Computed values

We ran r2SCAN on Fe4Ir2GaSn in P-4m2 and found that its D(E) averaged from about 0.2 eV below to about 0.2 eV above EF is 0.627 states/eV per atom, its spin polarization around the Fermi energy is -41.65 %, its modulus of rigidity (Hill average) is 48.53 GPa, its Young's modulus E in the Hill approximation is 134.0 GPa, its elastic constant C11 is 294.9 GPa and its elastic constant C12 is 80.53 GPa. We ran HSE06 on NiAgCu5 in R3m ((0001) in-plane biaxial strain of -1%) and found that its D(E) averaged from about 0.2 eV below to about 0.2 eV above EF is 0.317 states/eV per atom, its strain energy Es is 2.079 meV per atom and its average in-plane stress (tensile positive) is -2.774 GPa. We ran vdW-DF-cx on VRe7 in P4/mmm and found that its D(E) averaged from about 0.2 eV below to about 0.2 eV above EF is 0.921 states/eV per atom. When RbTaBr3 in P63/mmc is calculated with rSCAN (remark: doubtful: a missing or small moment may come from starting with too little spin, or none), the D(E) averaged from about 0.2 eV below to about 0.2 eV above EF is 0.056 states/eV per atom. When Mo2FeB2 in P4/mbm (+2.4% biaxial strain in the (110) plane) is calculated with r2SCAN+rVV10, the D(E) averaged from about 0.2 eV below to about 0.2 eV above EF is 0.483 states/eV per atom, the spin polarization around the Fermi energy is 11.24 %, the largest on-site spin moment is 2.310 Bohr magnetons, the strain energy Es is 21.39 meV per atom and the average in-plane stress (tensile positive) is 13.27 GPa. When VPt3Zn2 in P4/mmm is calculated with LDA, the D(E) averaged from about 0.2 eV below to about 0.2 eV above EF is 0.523 states/eV per atom. We ran rev-vdW-DF2 on ScSiSe3 in Cmc21 and found that its D(E) averaged from about 0.2 eV below to about 0.2 eV above EF is 0.214 states/eV per atom. When SiTe2 in I4/mcm (at 1.5 GPa) is calculated with PBEsol, the D(E) averaged from about 0.2 eV below to about 0.2 eV above EF is 0.501 states/eV per atom. We ran HSE12 on NbRuCo in P63/mmc and found that its D(E) averaged from about 0.2 eV below to about 0.2 eV above EF is 0.360 states/eV per atom, its modulus of rigidity (Hill average) is 135.7 GPa, its Young's modulus E in the Hill approximation is 351.3 GPa, its elastic constant C11 is 507.7 GPa, its elastic constant C12 is 206.5 GPa and its elastic constant C13 is 165.6 GPa. We ran LDA on Sc3CoCu2 in P4/mmm and found that its D(E) averaged from about 0.2 eV below to about 0.2 eV above EF is 0.808 states/eV per atom and its largest on-site spin moment is 0.057 Bohr magnetons. When Cu5PtNi2 in I4/mmm is calculated with HSE06, the D(E) averaged from about 0.2 eV below to about 0.2 eV above EF is 0.313 states/eV per atom, the modulus of rigidity (Hill average) is 59.15 GPa, the Young's modulus E in the Hill approximation is 158.6 GPa, the elastic constant C11 is 215.7 GPa, the elastic constant C12 is 133.0 GPa and the elastic constant C13 is 148.9 GPa. We ran HSE06 on Au5Zn in P-62m (-1.5% uniaxial strain along [0001]) and found that its D(E) averaged from about 0.2 eV below to about 0.2 eV above EF is 0.224 states/eV per atom. When Sr2Fe3O5 in Immm (using the Sr2Cu3O5 cell parameters) is calculated with PBEsol, the D(E) averaged from about 0.2 eV below to about 0.2 eV above EF is 0.419 states/eV per atom, the spin polarization around the Fermi energy is -68.95 % and the largest on-site spin moment is 3.383 Bohr magnetons. When GaAg3 in P63/mmc is calculated with vdW-DF2, the D(E) averaged from about 0.2 eV below to about 0.2 eV above EF is 0.375 states/eV per atom. When Ir2InB in Cmcm (-1% strain applied along the [010] axis) is calculated with r2SCAN (remark: doubtful: the average over energy may be far from the value at the Fermi level itself, and can even change the other way), the D(E) averaged from about 0.2 eV below to about 0.2 eV above EF is 0.292 states/eV per atom. We ran r2SCAN on Co2Cu3Al3 in Pmmm and found that its D(E) averaged from about 0.2 eV below to about 0.2 eV above EF is 0.403 states/eV per atom, its spin polarization around the Fermi energy is -18.83 % and its largest on-site spin moment is 1.107 Bohr magnetons.